Formula  Symmetry  Functional  Remark  Result  measured
Ag2MoO4  Fd-3m  revPBE  -  highest Γ phonon frequency (with NAC) 830 cm^-1  -
KLuW2O8  C2/c  HSE06+D3  -  highest Γ phonon frequency (with NAC) 979 cm^-1  -
spinel Cr₂CdO₄  Fd3̄m, #227  GGA-PBE  -  highest Γ phonon frequency (with NAC) 643 cm^-1  -
Be  P63/mmc  vdW-DF3-opt2  the same as without the splitting, since it has no polar mode  highest Γ phonon frequency (with NAC) 697 cm^-1  -
rock-salt BaSe  Fm-3m  revPBE  -  highest Γ phonon frequency (with NAC) 161 cm^-1; longitudinal optical phonon frequency at the Γ point 161 cm^-1  zone-centre LO phonon 156 cm⁻¹
perovskite CuKF₃  I4/mcm, #140  r2SCAN+U  with HSE06's ε∞  highest Γ phonon frequency (with NAC) 558 cm^-1  -
scheelite-type MoSrO₄  I4₁/a, #88  r2SCAN+D4  -  highest Γ phonon frequency (with NAC) 920 cm^-1  -
HgCl  I4/mmm  revPBE  it relaxed far from the starting structure  highest Γ phonon frequency (with NAC) 305 cm^-1  -
rutile MnF₂  P4₂/mnm, #136  HSE06+D3  D3 may have made this false  highest Γ phonon frequency (with NAC) 503 cm^-1  -
AlV₂C MAX phase  -  vdW-DF3-opt2  the same as without the splitting, since it is a metal in vdW-DF3-opt2  highest Γ phonon frequency (with NAC) 707 cm^-1  -
Nb₆K₄O₁₇  Pna2₁, #33  GGA-PBE  -  highest Γ phonon frequency (with NAC) 900 cm^-1  -
rocksalt EuSe  -  HSE  -  highest Γ phonon frequency (with NAC) 175 cm^-1; longitudinal optical phonon frequency at the Γ point 175 cm^-1  zone-centre LO phonon 182 cm⁻¹ (cubic, 300 K, IR measurement)